Simulation summary

1. rhombohedral Ce3PuO8 (#166): DFT (r2SCAN) magnetic moment 0.0 Bohr magnetons per atom